DFT results

Task: estimate the DFT-PBEsol result for FeMo$_3$ (Pm-3n, No. 223).
Answer: ΔH$_f$ 0.06 eV per atom

Q: What does r2SCAN+rVV10 give for Au$_3$YS$_3$ (Fddd, No. 70)?
A: The ΔH$_f$ is -0.80 eV per atom.

Task: estimate the r2SCAN+U result for SrLa2GeO6 (C2/m) (no spin).
Answer: ΔH$_f$ -3.00 eV per atom

Q: What does DFT (r2SCAN) give for GaTi2SiN5 (P21/c)?
A: The ΔH$_f$ is -1.25 eV per atom.

Q: What does r2SCAN+U give for VTiZrO$_6$ (P2$_1$/c, No. 14)?
A: The ΔH$_f$ is -3.19 eV per atom.

Q: What does DFT (r2SCAN) give for Hf$_2$GeO$_6$ (P-31c, No. 163)?
A: The ΔH$_f$ is -3.02 eV per atom.

Q: What does r2SCAN+rVV10 give for Pd$_5$Te$_3$ (P2, No. 3)?
A: The ΔH$_f$ is -0.35 eV per atom.

Task: estimate the r2SCAN+rVV10 result for AuTiSe4 (C2/m) (no spin).
Answer: ΔH$_f$ -0.61 eV per atom

Task: estimate the r2SCANh result for Sc$_2$LiO$_3$ (Cmcm, No. 63).
Answer: ΔH$_f$ -3.22 eV per atom

Task: estimate the DFT (r2SCAN) result for GaScO$_2$ (Cmcm, No. 63).
Answer: ΔH$_f$ -2.59 eV per atom

Q: What does DFT (r2SCAN) give for CuK$_4$Sb$_3$ (P2$_1$, No. 4)?
A: The ΔH$_f$ is -0.47 eV per atom.

Task: estimate the r2SCAN+rVV10 result for NbSbSe$_4$ (P2$_1$/m, No. 11).
Answer: ΔH$_f$ -0.59 eV per atom

Task: estimate the DFT (r2SCAN) result for cubic double perovskite OsScBa$_2$O$_6$.
Answer: ΔH$_f$ -2.79 eV per atom

Q: What does r2SCAN+rVV10 give for MoNbGaO$_7$ (R3, No. 146)?
A: The ΔH$_f$ is -2.33 eV per atom.

Q: What does DFT (r2SCAN) give for InSc$_2$N$_2$ (P-3m1, No. 164)?
A: The ΔH$_f$ is -1.27 eV per atom.

Task: estimate the DFT (r2SCAN) result for TaBa$_2$O$_5$ (P1, No. 1).
Answer: ΔH$_f$ -3.01 eV per atom

Q: What does r2SCAN+rVV10 give for Zr$_2$YTe$_3$ (P6$_3$/mmc, No. 194)?
A: The ΔH$_f$ is -1.14 eV per atom.

Task: estimate the DFT (r2SCAN) result for YCoC (P42/mmc).
Answer: ΔH$_f$ -0.37 eV per atom

Task: estimate the DFT (r2SCAN) result for La5Cu4AgAl15 (I4) (no spin).
Answer: ΔH$_f$ -0.50 eV per atom

Task: estimate the r2SCAN+rVV10 result for Ta$_2$Cu$_2$Se$_5$ (P2$_1$/m, No. 11).
Answer: ΔH$_f$ -0.67 eV per atom

Q: What does DFT (r2SCAN) give for Co$_2$CdS$_3$ (Cc, No. 9)?
A: The ΔH$_f$ is -0.58 eV per atom.

Task: estimate the DFT (r2SCAN) result for Al$_5$InMn$_3$ (P4/nmm, No. 129).
Answer: ΔH$_f$ -0.21 eV per atom

Q: What does r2SCAN+rVV10 give for PbSr$_3$Se$_4$ (I4/mmm, No. 139)?
A: The ΔH$_f$ is -1.96 eV per atom.

Task: estimate the DFT (r2SCAN) result for Zn$_3$Li$_2$P$_2$H$_2$ (P3m1, No. 156).
Answer: ΔH$_f$ -0.40 eV per atom